r²SCAN+rVV10 predicts that Cr1 Cs1 O2 P2 S1 Se4 (space group C2, no. 5) has a magnitude of the O quadrupole coupling constant of 5.21 MHz, a highest-frequency O NQR line of 1.56 MHz, a Vzz(S) of 24.2 ×10²¹ V/m², an EFG asymmetry parameter η at the S site of 0.39, a magnitude of the S quadrupole coupling constant of 40.6 MHz and a highest-frequency S NQR line of 20.8 MHz.

DFT (r2SCAN) gives Hf1 Mn1 Ru2 (space group P4/mmm, no. 123) a maximum ρλ over the transport axes of 13.6 ×10⁻¹⁶ Ω m² and a spin polarisation of the current of 1 %.

DFT (r2SCAN) predicts that As1 Hf2 Sb1 (space group R3m, no. 160) has a Vzz(Sb) of -0.40 ×10²¹ V/m², an EFG asymmetry parameter η at the Sb site of 0.00, a magnitude of the Sb quadrupole coupling constant of 5.30 MHz, a highest-frequency Sb NQR line of 1.59 MHz, a Vzz(As) of 1.77 ×10²¹ V/m² and an EFG asymmetry parameter η at the As site of 0.00.

hybrid DFT (HSE06) predicts that C24H16Cl2CuN2O4 (space group P-1, no. 2) has a theoretical bandgap of 3.03 eV.